Task: estimate the r²SCAN on r²SCAN+rVV10 geometries result for a freestanding (110)-oriented rutile TiO$_{2}$ (P42/mnm) film 6 cation layers thick (2×1 cell, bare, doped with 1 N for O and 1 F for O per 38 Å² cell, dopants in the outermost cation layer) (remark: the same calculation in r2SCAN+rVV10 missed its lab check).
Answer: dopant segregation energy ΔE$_{seg}$ from the middle of the film (negative when favoured) -0.398 eV per N